Simulation summary

Ra2AcNbO6 (space group P21) was studied in DFT-HSE06, where its total magnetic moment per atom equals 0.00 μ_B/atom.
Within optB86b-vdW, Ac4P2H2TeS (space group R3m) is found to have a total magnetic moment per atom of 0.00 μ_B/atom.